1. WO3 [Pm-3m], neutral O vacancy, 32-atom cell: PBEsol (remark: doubtful: the moment doesn't fit the electron count, so bands are partly filled on this k-mesh) total magnetization of the cell 0.610 μB, maximum atom-resolved spin moment 0.131 μB